Calculated properties

At the RPBE + a Boltzmann size-effect model level, NiCuSb2 (P-3m1) (averaged over orientations, single crystal with fully diffuse surfaces) (remark: not checked against measurements; its bulk resistivity comes from a calculation that missed its lab check) shows a thin-film resistivity at 295 K (5 nm thick) of 23.8 μΩ cm, a thin-film resistivity at 295 K (10 nm thick) of 17.9 μΩ cm, a thin-film resistivity at 295 K (20 nm thick) of 14.7 μΩ cm and a thin-film resistivity at 295 K (50 nm thick) of 12.7 μΩ cm.